First-principles data

At the PBEsol+DMFT level, Rh2CoGe (I4/mmm) (on the lattice of Rh2CoPb) shows a highest long-lived on-site d-electron moment in the paramagnetic (PM) phase of 1.887 μB and a largest instantaneous d-shell magnetic moment of 2.018 μB.